compound  symmetry  theory  remark  result
Ca<sub>3</sub>Ag  Pm-3m  PET-OMAD-S (machine-learned potential)  doubtful: the cell and its end members may not have kept one structure  enthalpy of mixing ΔH<sub>mix</sub> with respect to pure Fm-3m calcium and Fm-3m silver -17.64 meV per atom
B19 MoPt  -  PW91  -  D(E) averaged from about 0.2 eV below to about 0.2 eV above E<sub>F</sub> 0.766 states/eV per atom; average v<sub>F</sub> 3.643 10⁵ m/s
ordered Ta<sub>0.5</sub>Nb<sub>0.5</sub>Ru  P4/mmm  WC  -  D(E) averaged from about 0.2 eV below to about 0.2 eV above E<sub>F</sub> 0.841 states/eV per atom; average v<sub>F</sub> 4.141 10⁵ m/s
AlB2-type NbB<sub>2</sub>  P6/mmm  PBE  doubtful  D(E) averaged from about 0.4 eV below to about 0.4 eV above E<sub>F</sub> 0.333 states/eV per atom